Computed values

Task: estimate the transition-state theory on r2SCAN+rVV10 result for the reaction O-MoCl4* + SiH4 → O-MoHCl3* + SiH3Cl (ligand swap with a co-reactant; following O-H* + MoCl5 → O-MoCl4* + HCl; the grafted Mo is bonded to one O of the surface) on α-cristobalite SiO2(101) with 4.9 single Si-OH groups per nm² (cell cross-section 1.63 nm² parallel to the surface) (remark: not checked against measurements).
Answer: log10 of the reaction rate per free site in s⁻¹ from the gas at 1 Torr and 100 °C -4.6, log10 of the reaction rate per free site in s⁻¹ from the gas at 1 Torr and 200 °C -3.2, log10 of the reaction rate per free site in s⁻¹ from the gas at 1 Torr and 300 °C -2.2, log10 of the reaction rate per free site in s⁻¹ from the gas at 1 Torr and 400 °C -1.5 and log10(k/s⁻¹) from the adsorbed state at 100 °C 3.9

Task: estimate the transition-state theory on HSE06-D3(BJ)//r2SCAN+rVV10 with a ωB97M-V cluster correction result for the etch step (*Ge)(*GeH)(*Si)Si(OH) + H2O(g) → (*Ge)(*Si)Si(OH)2 + *GeH2 (H2O breaking the Si-Ge dimer bond) on Si0.5Ge0.5(100), with OH on each dimer's Si and H on its Ge, on alternate sides of the row (at the Si that starts bonded to O at 1.66, Si at 2.36, Ge at 2.40 and Ge at 2.46 Å, whose 2.46 Å bond breaks, 1.22 nm² cell) (remark: r2SCAN+rVV10 missed its lab check on barriers; one random arrangement of the alloy).
Answer: log10 of the reaction rate per free site in s⁻¹ from the gas phase at 1 Torr and 25 °C -11.4, log10 of the reaction rate per free site in s⁻¹ from the gas phase at 1 Torr and 250 °C -5.5, log10 of the reaction rate per free site in s⁻¹ from the gas phase at 1 Torr and 600 °C -2.2, log10(k/s⁻¹) for barrier crossing from the adsorbed state at 25 °C -11.0, log10(k/s⁻¹) for barrier crossing from the adsorbed state at 250 °C -1.1 and log10(k/s⁻¹) for barrier crossing from the adsorbed state at 600 °C 4.1